Formula, Case, Method, Remark, Result
HfF₄ adsorbed on Mo(110)-(2×1)-O with 0.5 ML O in threefold hollows, "non-dissociative adsorption, θ = 0.89 nm⁻²", r2SCAN+rVV10, -, net Bader charge on the adsorbate -0.08 e; work function change on adsorption 0.57 eV
CH₃C on Ru(101̄1), -, rev-vdW-DF2, -, net Bader charge on the adsorbate -0.51 e; work function change on adsorption (one adsorbate per 0.93 nm²) -0.36 eV; highest harmonic wavenumber of the adsorbate 2973 cm-1
CHCHCHCHCH adsorbed on Rh(111) precovered with 3.0 I per nm², 1.01 nm² cell, rev-vdW-DF2, -, net Bader charge on the adsorbate -0.44 e; work function change on adsorption -0.33 eV; highest harmonic wavenumber of the adsorbate 3050 cm-1
NH3 adsorbed on α-cristobalite SiO2(101) with 4.9 Cl per nm², "coverage 0.61 per nm², intact", r2SCAN+rVV10, -, net Bader charge on the adsorbate 0.01 e; vacuum level shift on adsorption -0.20 eV
HCl on Si(111) terminated by one CH₃ group per surface Si atom, "non-dissociative adsorption, θ = 0.87 nm⁻²", r2SCAN+rVV10, -, net Bader charge on the adsorbate -0.02 e; vacuum level shift on adsorption 0.35 eV
SiH2I2 adsorbed on bare anatase TiO2(101), "coverage 0.86 per nm², intact", r2SCAN+rVV10, "at best metastable, as a reacted form is lower in r2SCAN+rVV10", net Bader charge on the adsorbate 0.12 e; vacuum level shift on adsorption -0.60 eV
adsorbed H₂O₂ on amorphous HfO₂ at an OH coverage of 6.7 groups per nm², "non-dissociative adsorption, θ = 0.84 nm⁻²", r2SCAN+rVV10, "one small patch, and a learned potential made the glass", net Bader charge on the adsorbate -0.06 e; vacuum level shift on adsorption 0.10 eV
hexafluoroacetylacetone (enol) adsorbed on bare Cu(111), "non-dissociative adsorption, θ = 1.14 nm⁻²", r2SCAN+rVV10, -, net Bader charge on the adsorbate -1.01 e; work function change on adsorption 0.26 eV